## GeO6Pa2 in P-1
r2SCAN+rVV10 results
calculated density: 8.39 g cm⁻³
formation energy with respect to competing phases: 97 meV per atom
E_coh: 7.12 eV atom⁻¹

## Ta14N14H in P-6
r2SCAN results
calculated density: 14.52 g cm⁻³
E_coh: 7.47 eV atom⁻¹
density of states at the Fermi energy: 0.431 per eV per atom

## BeN4Si2Zn in I-4
r2SCAN results
calculated density: 4.18 g cm⁻³
formation energy with respect to competing phases: 51 meV per atom
E_coh: 5.35 eV atom⁻¹

## AcNi2As2 in I4/mmm
r2SCAN results
calculated density: 9.06 g cm⁻³
formation energy with respect to competing phases: 37 meV per atom
E_coh: 4.56 eV atom⁻¹
density of states at the Fermi energy: 0.44 per eV per atom

## BeWO4N2 in P63mc
r2SCAN+rVV10 results
calculated density: 3.97 g cm⁻³
formation energy with respect to competing phases: 48 meV per atom
E_coh: 6.04 eV atom⁻¹

## HfO6Ti2 in I41/amd
r2SCAN+rVV10 results
calculated density: 5.60 g cm⁻³
formation energy with respect to competing phases: 49 meV per atom
E_coh: 7.23 eV atom⁻¹

## AlAuFe8 in Pmma
r2SCAN results
calculated density: 8.91 g cm⁻³
formation energy with respect to competing phases: 23 meV per atom
E_coh: 4.50 eV atom⁻¹
density of states at the Fermi energy: 0.58 per eV per atom

## Be2I5Rb in P31m
r2SCAN+rVV10 results
calculated density: 4.34 g cm⁻³
formation energy with respect to competing phases: 13 meV per atom
E_coh: 2.90 eV atom⁻¹